Computed values

formula & symmetry & functional & remark & result \\
\hline
monoclinic Sm2O3 & - & G0W0 with the Bethe-Salpeter equation (from r²SCAN) & 4f levels left out & G0W0-BSE energy of the first direct exciton 5.39 eV; calculated binding energy of the exciton associated with the optical gap 0.64 eV \\
Hf3GeO8 & I-42m & G0W0 with the Bethe-Salpeter equation (from r²SCAN) & - & G0W0-BSE energy of the first direct exciton 6.39 eV; calculated binding energy of the exciton associated with the optical gap 0.74 eV \\
ilmenite-type MgSnO3 & R-3 & G0W0 with the Bethe-Salpeter equation (from r²SCAN) & - & G0W0-BSE energy of the first direct exciton 5.25 eV; calculated binding energy of the exciton associated with the optical gap 0.34 eV \\
ordered In1.5Ga0.5O3 & R-3, No. 148 & G0W0 with the Bethe-Salpeter equation (from r²SCAN) & - & G0W0-BSE energy of the first direct exciton 3.23 eV; calculated binding energy of the exciton associated with the optical gap 0.18 eV \\
AlAs & - & G0W0 with the Wannier-Mott model (from r²SCAN) & with the binding by the Wannier-Mott model & G0W0-BSE energy of the first direct exciton 3.23 eV \\
BN & F-43m & G0W0 with the Bethe-Salpeter equation (from r²SCAN) & - & G0W0-BSE energy of the first direct exciton 11.26 eV; calculated binding energy of the exciton associated with the optical gap 0.38 eV \\
PbSb2O6-type SrSb2O6 & P-31m, No. 162 & G0W0 with the Bethe-Salpeter equation (from r²SCAN) & - & G0W0-BSE energy of the first direct exciton 5.46 eV; calculated binding energy of the exciton associated with the optical gap 0.58 eV \\
CdAg2SiSe3S & Cm, No. 8 & G0W0 with the Wannier-Mott model (from r²SCAN) & with the binding by the Wannier-Mott model & G0W0-BSE energy of the first direct exciton 1.74 eV \\
DyTlS2 & R-3m, No. 166 & G0W0 with the Wannier-Mott model (from r²SCAN) & with the binding by the Wannier-Mott model & G0W0-BSE energy of the first direct exciton 3.80 eV \\
wurtzite-derived MoZn3N4 & - & G0W0 with the Bethe-Salpeter equation (from r²SCAN) & - & G0W0-BSE energy of the first direct exciton 3.28 eV; calculated binding energy of the exciton associated with the optical gap 0.29 eV \\
CuAu-ordered GaAs0.5P0.5 & - & G0W0 with the Wannier-Mott model (from r²SCAN) & - & G0W0-BSE energy of the first direct exciton 2.07 eV \\
SiS2 & P2_1/c, No. 14 & G0W0 with the Bethe-Salpeter equation (from r²SCAN) & - & G0W0-BSE energy of the first direct exciton 4.60 eV; calculated binding energy of the exciton associated with the optical gap 0.49 eV \\
calcite-type InBO3 & R-3c, No. 167 & G0W0 with the Bethe-Salpeter equation (from r²SCAN) & - & G0W0-BSE energy of the first direct exciton 5.60 eV; calculated binding energy of the exciton associated with the optical gap 0.44 eV \\
monoclinic Ga2O3 & - & G0W0 with the Bethe-Salpeter equation (from r²SCAN) & - & G0W0-BSE energy of the first direct exciton 4.68 eV; calculated binding energy of the exciton associated with the optical gap 0.24 eV \\
ilmenite SnCdO3 & R-3, No. 148 & G0W0 with the Wannier-Mott model (from r²SCAN) & with the binding by the Wannier-Mott model & G0W0-BSE energy of the first direct exciton 3.03 eV \\
Li6Si2O7 & P-42_1m, No. 113 & G0W0 with the Bethe-Salpeter equation (from r²SCAN) & - & G0W0-BSE energy of the first direct exciton 7.31 eV; calculated binding energy of the exciton associated with the optical gap 1.27 eV \\
BaSb2B2O7 & R32 & G0W0 with the Bethe-Salpeter equation (from r²SCAN) & - & G0W0-BSE energy of the first direct exciton 4.42 eV; calculated binding energy of the exciton associated with the optical gap 0.61 eV \\
ZrNF & P21/c & G0W0 with the Bethe-Salpeter equation (from r²SCAN) & - & G0W0-BSE energy of the first direct exciton 3.61 eV; calculated binding energy of the exciton associated with the optical gap 0.38 eV \\
ordered MoTe1.5Se0.5 & P3m1, No. 156 & G0W0 with the Wannier-Mott model (from r²SCAN) & with the binding by the Wannier-Mott model & G0W0-BSE energy of the first direct exciton 1.00 eV \\
SrSn2O3 & Pcca & G0W0 with the Bethe-Salpeter equation (from r²SCAN) & - & G0W0-BSE energy of the first direct exciton 3.34 eV; calculated binding energy of the exciton associated with the optical gap 0.56 eV \\
zircon-type HfSiO4 & - & G0W0 with the Bethe-Salpeter equation (from r²SCAN) & - & G0W0-BSE energy of the first direct exciton 7.44 eV; calculated binding energy of the exciton associated with the optical gap 1.20 eV \\
Sc2(SeO3)3 & P63/m & G0W0 with the Bethe-Salpeter equation (from r²SCAN) & - & G0W0-BSE energy of the first direct exciton 6.17 eV; calculated binding energy of the exciton associated with the optical gap 1.06 eV \\
Nb2NdO6F & Imma, No. 74 & G0W0 with the Bethe-Salpeter equation (from r²SCAN) & 4f levels left out & G0W0-BSE energy of the first direct exciton 3.75 eV; calculated binding energy of the exciton associated with the optical gap 0.63 eV \\
Al2BaSb2O7 & R32, No. 155 & G0W0 with the Bethe-Salpeter equation (from r²SCAN) & - & G0W0-BSE energy of the first direct exciton 4.97 eV; calculated binding energy of the exciton associated with the optical gap 0.97 eV \\
Mo2SeS3 & P21/m & G0W0 with the Wannier-Mott model (from r²SCAN) & with the binding by the Wannier-Mott model & G0W0-BSE energy of the first direct exciton 1.75 eV \\